Relaxed structures from a DFT study of As on Si's site next to interstitial C in SiC (P63mc)

They can include metastable forms and reference structures, such as a clean host or a free molecule. Learned potentials proposed many of the starting structures, and made any amorphous part.

A periodic cell (AsC201Si199, charge +1, net moment 2 μB), relaxed in r2SCAN:
401
Lattice="15.3893 0 0 -7.6947 13.3275 0 0 0 20.1545" pbc="T T T"
Si 3.075 0.002 0.001
Si 6.153 0.002 -0.002
Si 3.071 5.332 0
Si 4.611 8 -0.001
Si -3.081 10.664 -0.002
Si 6.151 10.667 0
C 13.752 2.722 1.761
C -0.003 0.009 1.866
C 3.077 0 1.899
C 6.156 0.001 1.89
C 9.231 0.003 1.887
C 12.309 0.005 1.887
C 1.529 2.664 1.866
C 4.609 2.668 1.886
C 7.68 2.672 1.881
C 10.737 2.681 1.865
C -0.006 5.33 1.887
C 3.067 5.326 1.895
C 6.147 5.335 1.887
C 9.217 5.341 1.88
C 12.28 5.354 1.865
C -1.543 7.997 1.887
C 1.536 7.996 1.889
C 4.612 8 1.891
C 7.687 8.002 1.887
C 10.76 8.006 1.881
C -3.079 10.662 1.89
C 0 10.662 1.888
C 3.077 10.665 1.889
C 6.155 10.674 1.895
C 9.228 10.668 1.886
Si -0.097 1.833 2.282
Si 3.078 1.775 2.523
Si 6.152 1.778 2.516
Si 9.211 1.782 2.506
Si 12.266 1.792 2.451
Si 1.53 4.426 2.523
Si 4.613 4.442 2.519
Si 7.683 4.447 2.514
Si -1.574 4.475 2.451
Si 10.75 4.456 2.502
Si -3.093 7.125 2.506
Si -0.002 7.11 2.514
Si 3.074 7.106 2.519
Si 6.151 7.111 2.518
Si 9.224 7.116 2.514
Si -4.62 9.776 2.516
Si -1.538 9.774 2.517
Si 1.539 9.774 2.517
Si 4.617 9.778 2.519
Si 7.693 9.777 2.519
Si -6.154 12.44 2.523
Si -3.073 12.436 2.522
Si 0 12.438 2.517
Si 3.075 12.44 2.514
Si 6.166 12.455 2.523
C -0.426 2.023 4.028
C 3.207 1.761 4.42
C 6.191 1.769 4.414
C 9.206 1.774 4.406
C 12.173 1.774 4.379
C 1.546 4.403 4.434
C 4.627 4.441 4.419
C 7.69 4.444 4.414
C 10.751 4.455 4.407
C -1.606 4.564 4.379
C -3.089 7.134 4.406
C 0.006 7.098 4.412
C 3.08 7.103 4.417
C 6.155 7.108 4.416
C 9.23 7.112 4.414
C -4.592 9.747 4.414
C -1.524 9.765 4.414
C 1.547 9.769 4.414
C 4.622 9.774 4.417
C 7.701 9.766 4.419
C -6.077 12.335 4.42
C -3.047 12.421 4.417
C 0.015 12.431 4.414
C 3.09 12.439 4.412
C 6.194 12.453 4.434
C 0.547 1.461 4.784
Si 4.692 2.666 5.048
Si 7.694 2.668 5.04
Si 10.684 2.686 5.04
As 13.637 2.789 5.018
Si 0.017 5.332 5.043
Si 3.093 5.332 5.047
Si 6.158 5.336 5.042
Si 9.215 5.342 5.038
Si 12.25 5.398 5.04
Si -1.535 7.994 5.037
Si 1.545 7.994 5.039
Si 4.62 7.995 5.041
Si 7.692 7.992 5.042
Si 10.77 7.996 5.04
Si -6.119 10.597 5.048
Si -3.061 10.648 5.04
Si 6.163 10.649 5.047
Si 0.01 10.657 5.038
Si 3.083 10.658 5.039
Si -4.573 13.302 5.044
Si -1.518 13.321 5.04
Si 1.543 13.325 5.037
Si 4.624 13.312 5.043
Si 1.791 2.683 5.168
Si 7.806 13.101 5.168
C 12.319 -0.001 6.924
C -1.525 2.657 6.935
C 4.644 2.667 6.941
C 7.705 2.665 6.93
C 10.771 2.667 6.925
C -3.08 5.331 6.925
C 0.005 5.325 6.924
C 3.091 5.33 6.938
C 6.162 5.33 6.933
C 9.235 5.331 6.929
C -4.611 7.988 6.93
C -1.533 7.99 6.925
C 1.544 7.992 6.928
C 4.621 7.994 6.93
C 7.699 7.991 6.933
C -6.143 10.638 6.941
C -3.068 10.654 6.929
C 0.008 10.658 6.927
C 3.084 10.66 6.928
C 6.163 10.651 6.938
C -4.602 13.319 6.934
C -1.527 13.323 6.929
C 1.547 13.326 6.925
C 1.609 2.679 7.019
C 7.718 13.26 7.019
Si 13.865 0.845 7.565
Si 1.568 0.872 7.597
Si 4.634 0.886 7.567
Si 7.703 0.887 7.561
Si 10.774 0.886 7.56
Si 0.045 3.563 7.566
Si 3.131 3.571 7.616
Si 6.174 3.555 7.571
Si 9.232 3.557 7.567
Si 12.292 3.566 7.575
Si -1.535 6.219 7.56
Si 1.552 6.22 7.564
Si 4.627 6.223 7.567
Si 7.697 6.218 7.565
Si 10.769 6.22 7.567
Si -3.072 8.879 7.561
Si 0.006 8.882 7.56
Si 3.083 8.882 7.561
Si 6.158 8.875 7.567
Si 9.242 8.869 7.571
Si -4.606 11.537 7.567
Si -1.531 11.546 7.561
Si 1.545 11.547 7.56
Si 4.623 11.539 7.563
Si 7.707 11.496 7.616
C 1.553 0.88 9.478
C 4.626 0.887 9.461
C 7.702 0.887 9.455
C 10.779 0.886 9.451
C 13.86 0.886 9.452
C 0.007 3.547 9.452
C 12.319 3.55 9.454
C 3.103 3.56 9.491
C 6.167 3.554 9.463
C 9.24 3.553 9.458
C -1.534 6.215 9.451
C 1.545 6.215 9.456
C 4.624 6.22 9.46
C 7.699 6.217 9.459
C 10.777 6.215 9.458
C -3.073 8.88 9.455
C 0.005 8.881 9.453
C 3.082 8.882 9.455
C 6.159 8.879 9.46
C 9.24 8.875 9.463
C -4.611 11.544 9.461
C -1.533 11.547 9.455
C 1.544 11.548 9.453
C 4.624 11.548 9.456
C 7.702 11.526 9.491
Si -1.531 2.661 10.081
Si 1.554 2.662 10.089
Si 4.635 2.662 10.096
Si 7.702 2.663 10.084
Si 10.775 2.661 10.081
Si -3.073 5.332 10.081
Si 0.006 5.33 10.079
Si 3.089 5.336 10.095
Si 6.162 5.33 10.085
Si 9.237 5.329 10.083
Si -4.611 7.992 10.084
Si -1.534 7.995 10.078
Si 1.543 7.995 10.08
Si 4.62 7.994 10.084
Si 7.698 7.992 10.085
Si -6.144 10.648 10.096
Si -3.07 10.657 10.081
Si 0.005 10.659 10.079
Si 3.081 10.659 10.08
Si 6.157 10.65 10.095
Si -7.684 13.316 10.089
Si -4.603 13.32 10.091
Si -1.531 13.324 10.081
Si 1.543 13.324 10.078
Si 4.621 13.323 10.079
C -1.535 2.663 11.964
C 1.543 2.665 11.972
C 4.625 2.662 11.978
C 7.698 2.664 11.969
C 10.776 2.664 11.964
C -3.075 5.329 11.964
C 0.004 5.329 11.964
C 3.081 5.334 11.977
C 6.158 5.33 11.971
C 9.235 5.33 11.968
C -4.613 7.994 11.969
C -1.535 7.994 11.965
C 1.542 7.995 11.967
C 4.618 7.996 11.971
C 7.696 7.995 11.971
C -6.149 10.657 11.978
C -3.073 10.659 11.969
C 0.004 10.66 11.966
C 3.081 10.66 11.967
C 6.155 10.658 11.977
C -7.692 13.324 11.972
C -4.61 13.324 11.974
C -1.534 13.325 11.969
C 1.543 13.325 11.965
C 4.621 13.326 11.964
Si 0.004 1.775 12.598
Si 3.083 1.774 12.602
Si 6.161 1.773 12.603
Si 9.235 1.774 12.596
Si 12.314 1.775 12.595
Si -1.536 4.442 12.595
Si 1.543 4.443 12.6
Si 4.62 4.442 12.604
Si 7.696 4.441 12.6
Si 10.774 4.442 12.595
Si -3.075 7.108 12.596
Si 0.003 7.108 12.596
Si 3.08 7.11 12.603
Si 6.157 7.107 12.602
Si 9.236 7.107 12.6
Si -4.611 9.771 12.603
Si -1.535 9.772 12.598
Si 1.541 9.772 12.598
Si 4.617 9.771 12.603
Si 7.697 9.771 12.604
Si -6.151 12.436 12.602
Si -3.072 12.436 12.602
Si 0.004 12.436 12.598
Si 3.08 12.437 12.596
Si 6.157 12.436 12.6
C -0.001 1.777 14.49
C 3.078 1.776 14.494
C 6.156 1.775 14.495
C 9.231 1.775 14.487
C 12.31 1.777 14.487
C -1.539 4.444 14.487
C 1.539 4.443 14.493
C 4.616 4.443 14.496
C 7.693 4.442 14.492
C 10.771 4.443 14.487
C -3.078 7.111 14.487
C 0 7.109 14.49
C 3.077 7.11 14.496
C 6.155 7.109 14.495
C 9.233 7.11 14.492
C -4.615 9.774 14.495
C -1.538 9.774 14.492
C 1.539 9.774 14.493
C 4.615 9.773 14.496
C 7.694 9.774 14.496
C -6.155 12.439 14.494
C -3.076 12.438 14.495
C 0 12.438 14.492
C 3.077 12.438 14.49
C 6.155 12.439 14.493
Si 0 0 15.112
Si 3.079 -0.001 15.115
Si 6.156 -0.001 15.117
Si 9.232 0 15.113
Si 12.309 0 15.11
Si -1.541 2.667 15.107
Si 1.539 2.666 15.112
Si 4.617 2.665 15.116
Si 7.693 2.665 15.113
Si 10.767 2.665 15.105
Si -3.08 5.336 15.105
Si -0.001 5.333 15.11
Si 3.077 5.333 15.116
Si 6.154 5.332 15.117
Si 9.231 5.332 15.111
Si -4.617 7.998 15.113
Si -1.539 7.998 15.113
Si 1.538 7.998 15.116
Si 4.616 7.997 15.119
Si 7.693 7.997 15.117
Si -6.155 10.662 15.116
Si -3.077 10.662 15.117
Si 0 10.662 15.116
Si 3.076 10.662 15.116
Si 6.154 10.662 15.116
C 3.077 0.001 17.004
C 6.153 0.001 17.006
C 9.229 0.001 17.002
C 12.306 0.001 16.998
C 15.387 0.001 16.999
C 1.536 2.667 16.999
C 4.614 2.666 17.004
C 7.688 2.666 17.001
C 10.76 2.666 16.989
C 13.842 2.67 16.994
C -3.084 5.342 16.989
C -0.004 5.336 16.998
C 3.074 5.334 17.004
C 6.151 5.333 17.005
C 9.227 5.335 16.998
C -4.621 8.002 17.001
C -1.542 8 17.002
C 1.536 7.999 17.005
C 4.614 7.998 17.008
C 7.69 8 17.005
C -6.157 10.665 17.004
C -3.08 10.664 17.006
C -0.002 10.663 17.005
C 3.075 10.664 17.005
C 6.152 10.664 17.004
Si 1.538 0.889 17.626
Si 4.614 0.889 17.635
Si 7.691 0.89 17.632
Si 10.767 0.891 17.626
Si 13.844 0.889 17.617
Si -0.003 3.559 17.617
Si 3.076 3.557 17.628
Si 6.15 3.556 17.632
Si 9.223 3.558 17.623
Si 12.292 3.566 17.6
Si -1.544 6.223 17.626
Si 1.536 6.222 17.631
Si 4.612 6.222 17.636
Si 7.688 6.223 17.632
Si 10.764 6.226 17.623
Si -3.081 8.888 17.632
Si -0.003 8.887 17.633
Si 3.074 8.887 17.635
Si 6.151 8.888 17.636
Si 9.229 8.889 17.632
Si -4.619 11.553 17.635
Si -1.541 11.552 17.635
Si 1.536 11.552 17.633
Si 4.613 11.552 17.631
Si 7.691 11.551 17.628
C 1.537 0.89 19.522
C 4.613 0.89 19.533
C 7.69 0.892 19.529
C 10.766 0.894 19.525
C 13.841 0.895 19.511
C -0.01 3.559 19.511
C 3.075 3.559 19.522
C 6.147 3.558 19.527
C 9.215 3.563 19.517
C 12.27 3.578 19.479
C -1.547 6.222 19.525
C 1.534 6.221 19.529
C 4.608 6.223 19.533
C 7.683 6.226 19.527
C 10.756 6.232 19.517
C -3.083 8.888 19.529
C -0.004 8.887 19.53
C 3.073 8.888 19.532
C 6.149 8.891 19.533
C 9.225 8.891 19.527
C -4.62 11.553 19.533
C -1.542 11.552 19.532
C 1.535 11.553 19.53
C 4.612 11.554 19.529
C 7.689 11.55 19.522
Si 9.228 0.003 20.149
Si 12.307 0.003 20.141
Si 1.54 2.671 20.125
Si 7.683 2.671 20.145
Si 10.749 2.678 20.126
Si 13.8 2.694 20.064
Si -0.005 5.333 20.141
Si 9.22 5.339 20.143
Si 12.289 5.345 20.126
Si -1.544 8 20.149
Si 10.762 8.004 20.145
Si 7.691 13.324 20.125
Si 4.612 2.668 20.15
Si 6.147 5.335 20.151
Si 1.535 7.999 20.151
Si 7.687 8.002 20.151
Si -0.003 10.664 20.152
Si 3.074 10.665 20.151
Si 9.229 10.665 20.15

A periodic cell (AsC201Si199, net moment 1 μB), relaxed in r2SCAN:
401
Lattice="15.3893 0 0 -7.6947 13.3275 0 0 0 20.1545" pbc="T T T"
Si 9.233 0.001 -0.002
Si -1.54 2.67 -0.002
Si 1.539 2.669 0
Si 4.617 2.67 -0.002
Si -0.001 5.334 -0.001
Si 3.078 5.334 -0.001
Si 1.539 7.998 -0.001
Si 0 10.663 -0.001
Si 3.077 10.663 -0.001
C -0.001 0.009 1.886
C 3.078 0.009 1.886
C 6.157 0.005 1.888
C 9.233 0.001 1.889
C 12.309 0.005 1.888
C -1.54 2.672 1.888
C 1.539 2.672 1.89
C 4.618 2.672 1.888
C 7.696 2.67 1.889
C 10.771 2.67 1.889
C -3.08 5.338 1.888
C -0.001 5.336 1.889
C 3.079 5.336 1.889
C 6.158 5.338 1.888
C 9.233 5.345 1.887
C -4.61 8.013 1.87
C -1.54 8.002 1.886
C 1.539 8 1.889
C 4.617 8.002 1.886
C 7.688 8.013 1.87
C -6.156 10.675 1.878
C -3.075 10.671 1.882
C 0 10.665 1.889
C 3.077 10.665 1.889
C 6.152 10.671 1.882
Si -0.001 1.785 2.519
Si 3.078 1.785 2.519
Si 6.154 1.781 2.515
Si 9.233 1.777 2.513
Si 12.313 1.781 2.515
Si -1.541 4.449 2.519
Si 1.539 4.449 2.519
Si 4.618 4.449 2.519
Si 7.695 4.449 2.514
Si 10.771 4.449 2.514
Si -3.081 7.117 2.514
Si -0.002 7.113 2.519
Si 3.079 7.113 2.519
Si 6.158 7.117 2.514
Si 9.233 7.143 2.487
Si -4.616 9.79 2.506
Si -1.541 9.779 2.517
Si 1.539 9.776 2.52
Si 4.618 9.779 2.517
Si 7.693 9.79 2.506
Si -3.079 12.447 2.513
Si -0.001 12.441 2.519
Si 3.078 12.441 2.519
Si 6.156 12.447 2.513
Si -6.156 12.45 2.514
C -0.003 1.79 4.416
C 3.08 1.79 4.416
C 6.154 1.779 4.413
C 9.233 1.768 4.414
C 12.312 1.779 4.413
C 7.702 4.446 4.42
C 10.765 4.446 4.42
C -1.545 4.451 4.415
C 1.539 4.451 4.415
C 4.622 4.451 4.415
C -3.085 7.119 4.411
C -0.003 7.113 4.415
C 3.08 7.113 4.415
C 6.162 7.119 4.411
C 9.233 7.173 4.358
C -4.616 9.804 4.397
C -1.542 9.779 4.413
C 1.539 9.775 4.416
C 4.62 9.779 4.413
C 7.693 9.804 4.397
C -0.002 12.438 4.417
C 3.079 12.438 4.417
C -6.156 12.459 4.409
C -3.08 12.451 4.407
C 6.157 12.451 4.407
Si -0.001 0.013 5.035
Si 3.078 0.013 5.035
Si -1.542 2.675 5.04
Si 1.539 2.675 5.039
Si 4.619 2.675 5.04
Si 7.698 2.657 5.013
Si 10.769 2.657 5.013
Si -0.003 5.337 5.037
Si 3.08 5.337 5.037
Si 6.163 5.341 5.037
Si 12.304 5.341 5.037
Si 9.233 5.407 4.958
Si -4.614 8.037 5.022
Si -1.543 8.002 5.038
Si 1.539 7.997 5.038
Si 4.62 8.002 5.038
Si 7.691 8.037 5.022
Si -6.156 10.685 5.03
Si -3.078 10.678 5.033
Si -0.002 10.659 5.04
Si 3.079 10.659 5.04
Si 6.155 10.678 5.033
Si -1.544 13.324 5.034
Si 1.539 13.315 5.042
Si 4.621 13.324 5.034
C 9.233 5.783 6.751
C 0 0.016 6.925
C 3.077 0.016 6.925
C 7.621 2.536 6.908
C 10.846 2.536 6.908
C 1.539 2.674 6.928
C 4.628 2.672 6.932
C 13.839 2.672 6.932
C -0.006 5.333 6.926
C 3.083 5.333 6.926
C 6.18 5.338 6.924
C 12.286 5.338 6.924
C -1.541 8 6.928
C 1.539 7.992 6.927
C 4.618 8 6.928
C -4.579 8.112 6.905
C 7.656 8.112 6.905
C -6.156 10.699 6.919
C -3.073 10.69 6.921
C -0.004 10.651 6.93
C 3.081 10.651 6.93
C 6.15 10.69 6.921
C -1.565 13.293 6.922
C 1.539 13.295 6.938
C 4.642 13.293 6.922
Si 7.637 6.37 7.548
Si 10.83 6.37 7.548
Si 7.651 0.785 7.572
Si 10.816 0.785 7.572
Si 1.539 0.898 7.558
Si 4.614 0.889 7.562
Si 13.852 0.889 7.562
Si -0.003 3.557 7.56
Si 3.081 3.557 7.56
Si 6.161 3.56 7.581
Si 12.305 3.56 7.581
Si -1.545 6.222 7.559
Si 1.539 6.217 7.559
Si 4.622 6.222 7.559
Si -3.058 8.935 7.558
Si 0 8.875 7.56
Si 3.077 8.875 7.56
Si 6.136 8.935 7.558
Si 9.233 8.932 7.552
Si -1.546 11.537 7.562
Si 1.539 11.519 7.565
Si 4.624 11.537 7.562
Si -4.615 11.569 7.556
Si 7.692 11.569 7.556
As 9.233 3.124 7.735
C 9.233 4.892 7.831
C 7.648 6.282 9.439
C 10.818 6.282 9.439
C 7.671 0.827 9.464
C 10.795 0.827 9.464
C 1.539 0.89 9.455
C 4.618 0.884 9.458
C 13.849 0.884 9.458
C 6.178 3.543 9.47
C 12.289 3.543 9.47
C -0.004 3.551 9.455
C 3.081 3.551 9.455
C -1.537 6.213 9.452
C 1.539 6.212 9.454
C 4.615 6.213 9.452
C -3.072 8.9 9.453
C 0 8.874 9.455
C 3.078 8.874 9.455
C 6.149 8.9 9.453
C 9.233 8.899 9.451
C -1.544 11.533 9.457
C 1.539 11.526 9.459
C 4.621 11.533 9.457
C -4.616 11.556 9.453
C 7.693 11.556 9.453
C 9.233 3.303 9.665
Si 9.233 5.269 9.784
Si 0.002 0.001 10.08
Si 3.075 0.001 10.08
Si 1.539 2.665 10.079
Si 4.619 2.662 10.083
Si 13.848 2.662 10.083
Si -0.002 5.329 10.078
Si 3.079 5.329 10.078
Si 6.166 5.342 10.077
Si 12.301 5.342 10.077
Si -4.612 8.017 10.086
Si -1.544 7.993 10.076
Si 1.539 7.988 10.079
Si 4.621 7.993 10.076
Si 7.69 8.017 10.086
Si -0.004 10.646 10.082
Si 3.081 10.646 10.082
Si -6.156 10.669 10.077
Si -3.082 10.66 10.083
Si 6.159 10.66 10.083
Si -1.557 13.294 10.091
Si 1.539 13.295 10.089
Si 4.635 13.294 10.091
Si 7.645 2.568 10.169
Si 10.822 2.568 10.169
C 9.233 5.304 11.882
C 7.671 2.632 12.023
C 10.796 2.632 12.024
C 1.539 2.664 11.968
C 4.615 2.659 11.972
C 13.851 2.659 11.972
C -0.002 5.327 11.967
C 3.079 5.327 11.967
C 6.159 5.326 11.963
C 12.308 5.326 11.963
C -4.619 7.998 11.968
C -1.541 7.991 11.965
C 1.539 7.99 11.967
C 4.619 7.991 11.965
C 7.697 7.998 11.968
C -6.156 10.663 11.967
C -3.083 10.657 11.971
C -0.002 10.653 11.97
C 3.08 10.653 11.97
C 6.16 10.657 11.971
C -7.694 13.326 11.97
C -4.618 13.326 11.97
C -1.548 13.314 11.979
C 1.539 13.314 11.975
C 4.625 13.314 11.979
Si 0.002 1.775 12.6
Si 3.075 1.775 12.6
Si 6.137 1.76 12.629
Si 9.233 1.759 12.621
Si 12.329 1.76 12.629
Si -1.544 4.44 12.596
Si 1.539 4.441 12.597
Si 4.621 4.44 12.596
Si 7.713 4.442 12.573
Si 10.754 4.442 12.573
Si -3.084 7.103 12.592
Si -0.002 7.103 12.596
Si 3.08 7.103 12.596
Si 6.161 7.103 12.592
Si 9.233 7.07 12.557
Si -4.622 9.768 12.6
Si -1.543 9.767 12.598
Si 1.539 9.766 12.599
Si 4.621 9.767 12.598
Si 7.7 9.768 12.6
Si -6.156 12.437 12.599
Si -3.085 12.43 12.605
Si -0.004 12.428 12.605
Si 3.082 12.428 12.605
Si 6.162 12.43 12.605
C 0.001 1.775 14.496
C 3.076 1.775 14.496
C 6.146 1.767 14.514
C 9.233 1.767 14.508
C 12.321 1.767 14.514
C -1.54 4.439 14.493
C 1.539 4.441 14.493
C 4.617 4.439 14.493
C 7.696 4.437 14.483
C 10.77 4.437 14.483
C -3.079 7.104 14.489
C -0.001 7.105 14.492
C 3.078 7.105 14.492
C 6.156 7.104 14.489
C 9.233 7.097 14.473
C -4.619 9.771 14.494
C -1.541 9.77 14.494
C 1.539 9.77 14.494
C 4.618 9.77 14.494
C 7.697 9.771 14.494
C -6.156 12.438 14.495
C -3.082 12.434 14.499
C -0.002 12.434 14.499
C 3.079 12.434 14.499
C 6.159 12.434 14.499
Si -1.535 2.664 15.123
Si 1.539 2.665 15.117
Si 4.613 2.664 15.123
Si 7.692 2.664 15.116
Si 10.774 2.664 15.116
Si -0.002 5.329 15.115
Si 3.079 5.329 15.115
Si 6.16 5.327 15.109
Si 9.233 5.326 15.105
Si 12.306 5.327 15.109
Si -1.541 7.992 15.113
Si 1.539 7.992 15.115
Si 4.619 7.992 15.113
Si 7.7 7.989 15.104
Si 10.767 7.989 15.104
Si -6.156 10.66 15.116
Si -3.081 10.657 15.117
Si -0.001 10.657 15.117
Si 3.079 10.657 15.117
Si 6.158 10.657 15.117
Si -7.693 13.326 15.118
Si -4.619 13.326 15.118
Si -1.543 13.32 15.125
Si 1.539 13.321 15.124
Si 4.62 13.32 15.125
C 0 0.001 17.007
C 3.077 0.001 17.007
C -1.537 2.667 17.01
C 1.539 2.667 17.007
C 4.615 2.667 17.01
C 7.694 2.665 17.007
C 10.773 2.665 17.007
C 0 5.331 17.005
C 3.078 5.331 17.005
C 6.156 5.33 17.001
C 9.233 5.33 17
C 12.31 5.33 17.001
C -1.539 7.995 17.002
C 1.539 7.995 17.005
C 4.616 7.995 17.002
C 7.696 7.995 16.997
C 10.771 7.995 16.997
C -6.156 10.664 17.004
C -3.078 10.662 17.005
C 0 10.66 17.006
C 3.078 10.66 17.006
C 6.155 10.662 17.005
C -1.54 13.325 17.011
C 1.539 13.324 17.011
C 4.617 13.325 17.011
Si 1.539 0.89 17.636
Si 4.616 0.889 17.637
Si 7.694 0.889 17.636
Si 10.772 0.889 17.636
Si 13.85 0.889 17.637
Si 0 3.556 17.637
Si 3.077 3.556 17.637
Si 6.156 3.555 17.635
Si 9.233 3.555 17.633
Si 12.311 3.555 17.635
Si -1.541 6.219 17.632
Si 1.539 6.219 17.635
Si 4.618 6.219 17.632
Si 7.696 6.219 17.629
Si 10.771 6.219 17.629
Si -3.079 8.884 17.628
Si -0.001 8.883 17.634
Si 3.078 8.883 17.634
Si 6.156 8.884 17.628
Si 9.233 8.885 17.627
Si -1.539 11.549 17.636
Si 1.539 11.548 17.637
Si 4.616 11.549 17.636
Si -4.617 11.551 17.633
Si 7.694 11.551 17.633
C 1.539 0.893 19.531
C 4.618 0.892 19.532
C 7.695 0.891 19.532
C 10.771 0.891 19.532
C 13.849 0.892 19.532
C 0 3.557 19.533
C 3.077 3.557 19.533
C 6.156 3.558 19.531
C 9.233 3.558 19.531
C 12.31 3.558 19.531
C -1.54 6.222 19.53
C 1.539 6.221 19.531
C 4.617 6.222 19.53
C 7.694 6.224 19.526
C 10.772 6.224 19.526
C -3.075 8.89 19.523
C 0 8.886 19.53
C 3.077 8.886 19.53
C 6.153 8.89 19.523
C 9.233 8.89 19.523
C -4.616 11.556 19.528
C -1.537 11.553 19.531
C 1.539 11.551 19.533
C 4.614 11.553 19.531
C 7.693 11.556 19.528
Si 9.233 5.337 20.149
Si -4.614 8.004 20.141
Si 7.691 8.004 20.141
Si -6.156 10.668 20.146
Si -3.077 10.666 20.148
Si 6.154 10.666 20.148
Si -0.001 0.005 20.152
Si 3.078 0.005 20.152
Si 6.156 0.003 20.152
Si 12.31 0.003 20.152
Si 7.695 2.669 20.151
Si 10.772 2.669 20.151
Si -3.08 5.335 20.151
Si 6.157 5.335 20.151
Si -1.54 8 20.15
Si 4.617 8 20.15
